First-principles data

We ran PBEsol on HSE06 geometries on Na on Al's site in wurtzite AlN [P63mc] (charge 0, spin 1, about Cs symmetry, nucleus: Al with 4 N at 1.87 to 1.88 Å, 1.88 Å from the atom with the most spin, mean of 2 alike) and found that its ²⁷Al C_Q is 2.99 MHz and its net unpaired spin inside the atomic Voronoi polyhedron is 0.000 electrons. We ran DD-PBE0 on HSE06 geometries on substitutional Mo on the Al site in corundum (Al₂O₃) (charge +1, spin 1, about C1 symmetry, nucleus: Al with 6 O at 1.83 to 1.99 Å, 3.54 Å from the atom with the most spin, mean of 2 alike) and found that its ²⁷Al C_Q is 2.84 MHz and its net unpaired spin inside the atomic Voronoi polyhedron is 0.004 electrons.